TaRuIrCo (Pmmm), -0.5% biaxial strain in the (100) plane by revTPSS → density of states within about 0.2 eV of the Fermi level 0.799 states/eV per atom, mean Fermi velocity 4.039 10⁵ m/s
orthorhombic magnesium germanium nitride, under biaxial strain of -1.5% in the (001) plane by PBEsol+D3 → volume 12 Å³/atom
La₃TiSc₂O₉ (Cmmm) by LAK → density of states within about 0.4 eV of the Fermi level 0.348 states/eV per atom, spin polarisation near the Fermi level 38.78 %, largest spin moment on one atom 0.528 μB
CoNiSi (F-43m) by LDA → density of states within about 0.2 eV of the Fermi level 1.497 states/eV per atom, mean Fermi velocity 2.037 10⁵ m/s, spin polarisation near the Fermi level -57.19 %, largest spin moment on one atom 0.812 μB
Ba2CaTi3O9 (P4/mmm) by B3LYP → calculated smallest direct gap 3.785 eV
TiPdGe (P4/nmm), at the lattice parameters of MoPdGe by rev-vdW-DF2 → density of states within about 0.2 eV of the Fermi level 0.817 states/eV per atom
Cd4SSeTe2 (C2/m) by PBE → formation energy -0.4 eV/atom
CoZnTe₂ (P-3m1) by rSCAN → density of states within about 0.2 eV of the Fermi level 0.716 states/eV per atom, mean Fermi velocity 4.202 10⁵ m/s